Calculated properties

Ru2MoHf3(110) slab (P4/mmm), 6.8 Å slab by HSE06 (remark: doubtful: it includes the strain energy of another functional's geometry) -> E_surf 2.61 J/m2
SnHfS2Se2 (C2), neutral sulfur vacancy (V(S)) (2-fold site), supercell size: 24 atoms by GGA-PBEsol -> DOS within ~0.4 eV of EF 0.201 states/eV per atom
Ga6In2AsP3Sb4 (Fmm2) by GGA-PBEsol -> ΔE_mix vs. P-4m2 InGa3P2Sb2 and P-4m2 InGa3As2Sb2 0.337 meV atom⁻¹
InSb3S2Te4 (P1), nanosheet, number of layers: 1 by r2SCAN+D3(BJ) (remark: doubtful) -> EA 4.81 eV